Simulation summary

a-InGaZnO4 model prepared by cooling at 3 K/ps, Zn atom (bonded to 4 O; 2.91 Å from the defect) at interstitial H (charge +1; as a hydroxyl; nearest metals Zn at 2.4 Å, In at 2.6 Å, In at 2.7 Å, Zn at 2.9 Å and Zn at 3.0 Å)
functional: r²SCAN
remark: such values missed their lab check; a learned potential made the glass; the sign means little, as η is near 1
quadrupole coupling C_Q of ⁶⁷Zn: 11.3 MHz
field-gradient asymmetry η: 0.98

a-In-Zn-O (cation ratio In:Zn = 1:3), Zn atom (bonded to 4 O; 3.61 Å from the defect) at an O vacancy (charge 0; the missing O was bonded to 1 In and 3 Zn; nearest metals Zn at 1.4 Å, Zn at 1.8 Å, In at 2.0 Å, Zn at 2.5 Å and Zn at 3.1 Å)
functional: r²SCAN
remark: such values missed their lab check; a learned potential made the glass; the structure isn't a minimum in HSE06; the sign means little, as η is near 1
quadrupole coupling C_Q of ⁶⁷Zn: 19.3 MHz
field-gradient asymmetry η: 0.91

amorphous In-Ga-Zn-O (In:Ga:Zn = 5:1:6), Zn atom (bonded to 4 O at 1.91 to 2.14 Å), defect-free, quenched sample 4
functional: LAK on r²SCAN geometries
remark: such values missed their lab check; a learned potential made the glass
quadrupole coupling C_Q of ⁶⁷Zn: 28.6 MHz

amorphous In-Ga-Zn-O (In:Ga:Zn = 1:3:6), Zn atom (bonded to 4 O; 3.86 Å from the defect) at an O vacancy (charge +2; the missing O was bonded to 4 Zn; nearest metals Zn at 2.2 Å, Zn at 2.3 Å, Zn at 2.5 Å, Zn at 2.6 Å and Zn at 2.7 Å)
functional: r²SCAN
remark: such values missed their lab check; a learned potential made the glass
quadrupole coupling C_Q of ⁶⁷Zn: 26.4 MHz
field-gradient asymmetry η: 0.05